Computed values

r²SCAN predicts that Al$_{3}$IrY$_{3}$Ge$_{2}$ (space group P$\bar{6}$2m) has an Y 4d contribution to N(E$_{F}$) in states per eV per Y atom of 0.42, an Ir 5d contribution to N(E$_{F}$) in states per eV per Ir atom of 0.21, an Al 3p contribution to N(E$_{F}$) in states per eV per Al atom of 0.13, a Ge 4s contribution to N(E$_{F}$) in states per eV per Ge atom of 0.009 and a Ge 4p contribution to N(E$_{F}$) in states per eV per Ge atom of 0.067. r²SCAN gives GaInAu$_{3}$Sb (space group P2$_{1}$/m) a Sb 5p contribution to N(E$_{F}$) in states per eV per Sb atom of 0.57. r²SCAN gives Ag3OF (space group C2/m) an Ag 4d contribution to N(E$_{F}$) in states per eV per Ag atom of 0.053, an O 2p contribution to N(E$_{F}$) in states per eV per O atom of 0.14 and a F 2p contribution to N(E$_{F}$) in states per eV per F atom of 0.018. r²SCAN gives AlMg$_{4}$Sc$_{3}$ (space group Immm) a Sc 3d contribution to N(E$_{F}$) in states per eV per Sc atom of 1.21 and an Al 3p contribution to N(E$_{F}$) in states per eV per Al atom of 0.16. r²SCAN gives Zr5ZnSn3 (space group P63/mcm) a Zr 4d contribution to N(E$_{F}$) in states per eV per Zr atom of 1.02, a Zn 3d contribution to N(E$_{F}$) in states per eV per Zn atom of 0.016, a Sn 5s contribution to N(E$_{F}$) in states per eV per Sn atom of 0.011 and a Sn 5p contribution to N(E$_{F}$) in states per eV per Sn atom of 0.12. r²SCAN predicts that CaSr$_{6}$Ba$_{10}$ (space group P$\bar{3}$1m) has a Ba 5d contribution to N(E$_{F}$) in states per eV per Ba atom of 1.04, a Sr 4d contribution to N(E$_{F}$) in states per eV per Sr atom of 0.73 and a Ca 3d contribution to N(E$_{F}$) in states per eV per Ca atom of 0.46. r²SCAN predicts that Ga$_{3}$ZnAg$_{4}$ (space group Immm) has an Ag 4d contribution to N(E$_{F}$) in states per eV per Ag atom of 0.048, a Zn 3d contribution to N(E$_{F}$) in states per eV per Zn atom of 0.007, a Ga 4s contribution to N(E$_{F}$) in states per eV per Ga atom of 0.10 and a Ga 4p contribution to N(E$_{F}$) in states per eV per Ga atom of 0.32. r²SCAN predicts that MgInSn3 (space group Ama2) has an In 5s contribution to N(E$_{F}$) in states per eV per In atom of 0.044, an In 5p contribution to N(E$_{F}$) in states per eV per In atom of 0.32, a Sn 5s contribution to N(E$_{F}$) in states per eV per Sn atom of 0.041 and a Sn 5p contribution to N(E$_{F}$) in states per eV per Sn atom of 0.40.